When YSc2InO (P4/mmm) is calculated with r2SCAN (remark: metallic, and in good metals electrons carry most of the heat), the bulk over shear modulus is 1.75, the longitudinal sound speed is 5.63 km/s, the transverse sound speed is 3.21 km/s, the mean sound speed is 3.57 km/s, the Debye temperature is 398 K and the minimum lattice thermal conductivity is 0.94 W/(m K).